Calculated properties

r²SCAN+rVV10 predicts that Y7HgS5 [Cmcm] has a shear modulus of 45 GPa and a Young's modulus E of 115 GPa.
r²SCAN+rVV10 predicts that a (001) slab of CaGaO2Cl [C2/m] has a semilocal electron affinity χ = E_vac − E_C of 2.38 eV and an ionisation energy I at the semilocal level of 6.92 eV.